First-principles data

| crystal | space group | system | method | remark | surface formation energy [J/m²] |
|---|---|---|---|---|---|
| MgSnO3 | Pm-3m | (211) surface | r2SCAN | perhaps lowered by a distortion | 0.7 |
| spinel ZnSc2O4 (100) surface | - | - | r2SCAN | - | 1.2 |